{"formula": "CoPd", "sg": "Pmmn, No. 59", "case": "(100)-oriented surface, 7.9 Å slab", "xc": "DFT (PBEsol)", "surface energy σ [J/m^2]": 2.13}
{"formula": "PdNiGe2", "sg": "Pmn21, No. 31", "case": "(010)-oriented surface, 11.2 Å slab", "xc": "MACE-MPA-0 (machine-learned potential)", "surface energy σ [J/m^2]": 1.23}
{"formula": "MgZnF4", "sg": "P-421m, No. 113", "case": "(100)-oriented surface, 9.5 Å slab", "xc": "SevenNet-l3i5 (machine-learned potential)", "surface energy σ [J/m^2]": 0.53}
{"formula": "Cd2ZnS3", "sg": "C2, No. 5", "case": "(100)-oriented surface, 6.0 Å slab", "xc": "Stillinger-Weber (force field)", "surface energy σ [J/m^2]": 1.01}
{"formula": "zinc-blende AlP", "sg": "F-43m", "case": "(110) surface, 17.4 Å film", "xc": "PBE+D3(BJ)", "remark": "doubtful: it includes the strain energy of another functional's geometry", "surface energy σ [J/m^2]": 1.17}
{"formula": "CaZrO3", "sg": "P3m1, No. 156", "case": "(11-20)-oriented surface, 5.3 Å slab", "xc": "rigid-ion Morse (force field)", "surface energy σ [J/m^2]": 1.45}
{"formula": "hexagonal close-packed Cd", "case": "(10-11)-oriented surface, 14.3 Å slab", "experiment": "Cd (phase not stated): mean surface energy 0.67 J/m² (573 K)", "xc": "DFT (PBE)", "remark": "doubtful: the cells may differ in a second way, such as a distortion that only some of them made, so their differences needn't come from the stated change", "surface energy σ [J/m^2]": 0.35}
{"formula": "MgZn3O4", "sg": "P3m1, No. 156", "case": "(11-20)-oriented surface, 6.5 Å slab", "xc": "PET-OMat-S+D3(BJ) (machine-learned potential)", "surface energy σ [J/m^2]": 1.32}
{"formula": "FeAlF5", "sg": "Immm", "case": "(100) surface, 9.0 Å film", "xc": "DFT (PBE)", "surface energy σ [J/m^2]": 0.61}
{"formula": "MoGeSi", "sg": "Pmn21, No. 31", "case": "(100)-oriented surface, 8.4 Å slab", "xc": "DFT (PBE)", "remark": "doubtful: it includes the strain energy of another functional's geometry", "surface energy σ [J/m^2]": 1.97}
{"formula": "Ga", "sg": "Cmce, No. 64", "case": "(010)-oriented surface, 3.8 Å slab", "experiment": "Ga (Cmce): mean surface energy 0.77 J/m² (293 K)", "xc": "PET-MAD-S 1.6 (machine-learned potential)", "surface energy σ [J/m^2]": 0.70}
{"formula": "MnP-type CrAs", "case": "(010)-oriented surface, 5.4 Å slab", "xc": "r2SCAN meta-GGA", "remark": "doubtful: it includes the strain energy of another functional's geometry", "surface energy σ [J/m^2]": 1.30}
{"formula": "ZrO2", "sg": "P42/nmc", "case": "(100) surface, 9.1 Å film", "experiment": "ZrO2 (tetragonal, P42/nmc): mean surface energy 0.9 J/m² (nanostructure, surface enthalpy, nanocrystalline samples, area from XRD crystallite size, oxide melt solution calorimetry)", "xc": "DFT (PBE)", "surface energy σ [J/m^2]": 1.33}
{"formula": "Ga5P4As", "sg": "R3m, No. 160", "case": "(11-20)-oriented surface, 5.8 Å slab", "xc": "r2SCAN meta-GGA", "remark": "doubtful: it includes the strain energy of another functional's geometry", "surface energy σ [J/m^2]": 0.91}
{"formula": "LaAu", "sg": "Cmcm", "case": "(010) surface, 17.0 Å film", "xc": "r2SCAN meta-GGA", "remark": "doubtful: it includes the strain energy of another functional's geometry", "surface energy σ [J/m^2]": 0.77}
{"formula": "MgLa2TiO6", "sg": "P21/c, No. 14", "case": "(010)-oriented surface, 8.4 Å slab", "xc": "MACE-MPA-0 (machine-learned potential)", "surface energy σ [J/m^2]": 1.01}
{"formula": "FeB-type TiSi", "sg": "Pnma", "case": "(100) surface, 12.8 Å film", "xc": "DFT-LDA", "surface energy σ [J/m^2]": 2.74}
{"formula": "D022-TiGa3", "sg": "I4/mmm", "case": "(100) surface, 7.5 Å film", "xc": "DFT (PBE)", "remark": "doubtful: it includes the strain energy of another functional's geometry", "surface energy σ [J/m^2]": 1.43}
{"formula": "MoRu", "sg": "P-6m2, No. 187", "case": "(11-20)-oriented surface, 9.6 Å slab", "xc": "DFT (PBEsol)", "surface energy σ [J/m^2]": 2.98}
{"formula": "NiZnAl2", "sg": "P21/m, No. 11", "case": "(100)-oriented surface, 18.6 Å slab", "xc": "DFT (PBE)", "surface energy σ [J/m^2]": 1.13}
{"formula": "β-Si3N4", "case": "(0001)-oriented surface, 7.3 Å slab", "experiment": "Si3N4 (phase not stated): mean surface energy 1.8 J/m² (powder, clean, not oxidised)", "xc": "MS2", "remark": "doubtful: it includes the strain energy of another functional's geometry", "surface energy σ [J/m^2]": 2.97}
{"formula": "ZnSiN2", "sg": "R3m, No. 160", "case": "(11-20)-oriented surface, 9.3 Å slab", "xc": "PBE+D3", "remark": "doubtful: it includes the strain energy of another functional's geometry", "surface energy σ [J/m^2]": 1.30}
{"formula": "HfTa2C3", "sg": "Immm, No. 71", "case": "(001)-oriented surface, 4.8 Å slab", "xc": "DFT (PBEsol)", "remark": "doubtful: it includes the strain energy of another functional's geometry", "surface energy σ [J/m^2]": 4.17}
{"formula": "VNbSe4", "sg": "Cmmm, No. 65", "case": "(100)-oriented surface, 17.3 Å slab", "xc": "DFT (PBEsol)", "surface energy σ [J/m^2]": 0.42}